{"compound": "NaInS2", "space_group": "R-3m", "system": "(11-20) surface, 7.6 Å film", "method": "HSE06@PBE", "EA [eV]": 3.12}
{"compound": "trigonal Ga₂SeS", "space_group": "P3̄m1", "system": "two-dimensional crystal, number of layers: 1", "method": "vdW-DF2", "remark": "doubtful", "EA [eV]": 4.08}